gas-phase dissociative ionization e⁻ + MnMe → Mn + CH3⁺ + 2 e⁻ by B2GP-PLYP-D3(BJ)//ωB97X-D3(BJ) (remark: not checked against measurements; a ground state's spin is unsure) => minimum energy thermochemically required for the reaction at 0 K 11.00 eV
gas-phase electron-impact dissociative ionization GeFCl3 + e⁻ → F⁺ + GeCl3 + 2e⁻ by PBE0-D3(BJ)//ωB97X-D3(BJ) (remark: not checked against measurements) => minimum energy thermochemically required for the reaction at 0 K 22.33 eV
gas-phase ion-pair formation e⁻ + HfMeF3 → HfMeF2⁺ + F⁻ + e⁻ by r2SCAN-D4//ωB97X-D3(BJ) (remark: not checked against measurements) => minimum energy thermochemically required for the reaction at 0 K 11.09 eV
dissociative electron ionisation of an isolated S(O)H2 molecule into S(O)H⁺, atomic hydrogen and 2 outgoing electrons by CCSD(T)//ωB97X-D3(BJ) (remark: not checked against measurements) => minimum energy thermochemically required for the reaction at 0 K 12.31 eV
gas-phase dissociative electron attachment e⁻ + PhEt → C8H9⁻ (SMILES C[CH]c1ccccc1) + H, parent molecule: ethylbenzene by r2SCAN-D4//ωB97X-D3(BJ) (remark: not checked against measurements) => minimum energy thermochemically required for the reaction at 0 K 2.76 eV
gas-phase dissociative ionization e⁻ + SiH3(OtBu) → SiH2(OtBu)⁺ + H + 2 e⁻ by PBE0-D3(BJ)//ωB97X-D3(BJ) (remark: not checked against measurements) => minimum energy thermochemically required for the reaction at 0 K 10.44 eV
gas-phase dissociative ionization e⁻ + InMe2(NEtMe) → InMe2 + NEtMe⁺ (rearranged) + 2 e⁻ by r2SCAN-D4//ωB97X-D3(BJ) (remark: not checked against measurements) => minimum energy thermochemically required for the reaction at 0 K 7.77 eV
gas-phase dissociative electron attachment e⁻ + HCOF → FCO⁻ (much stretched) + H by PBE0-D3(BJ)//ωB97X-D3(BJ) (remark: not checked against measurements) => minimum energy thermochemically required for the reaction at 0 K 2.11 eV
gas-phase dissociative ionization e⁻ + c-C4F8 → c-C4F7⁺ + F + 2 e⁻, parent molecule: octafluorocyclobutane by r2SCAN-D4//ωB97X-D3(BJ) => minimum energy thermochemically required for the reaction at 0 K 14.85 eV
gas-phase dissociative electron attachment e⁻ + SiH3(NsBu2) → SiH2(NsBu2)⁻ + H by ωB97M-V//ωB97X-D3(BJ) (remark: not checked against measurements) => minimum energy thermochemically required for the reaction at 0 K 2.55 eV
gas-phase dissociative electron attachment e⁻ + ZrEtCl2 → ZrCl2 + C2H5⁻ by ωB97M-V//ωB97X-D3(BJ) (remark: not checked against measurements) => minimum energy thermochemically required for the reaction at 0 K 3.25 eV
the gas-phase dissociative ionization e⁻ + GeH3Et → GeH3 + C2H5⁺ + 2 e⁻ by ωB97M-V//ωB97X-D3(BJ) (remark: not checked against measurements) => minimum energy thermochemically required for the reaction at 0 K 11.13 eV